First-principles data

[HSE06 on r2SCAN+rVV10 geometries] ZrO2 (polar orthorhombic Pca2₁) doped with Gd on 6.25% of the cation sublattice and charge-balanced by vacancies on 1.56% of O sites, biaxially strained (+1%) (111) film, single Zr30Gd2O63 SQS, coherent polarization reversal through the tetragonal structure (remark: not checked against measurements; the tetragonal structure is distorted): switching barrier = 23.8 meV per formula unit
[GGA-PBEsol] wurtzite AlN co-doped with Ca (4.17% of cation sites) and Ta (2.08% of cation sites), 0 GPa, one Al45Ca2TaN48 quasirandom supercell, spatially uniform +P to −P switching through P6_3/mmc (remark: not checked against measurements): switching barrier = 170.5 meV per formula unit, energy of the reversed state relative to the start, with the dopants left in place = 1.8 meV per formula unit, spontaneous polarization (half the charge switched along c) = 129.8 μC/cm²